{"formula": "ScLuTa2O8", "sg": "Imm2", "xc": "SevenNet-0 (machine-learned potential)", "remark": "without LO-TO splitting", "highest Γ-point phonon frequency [1/cm]": 787}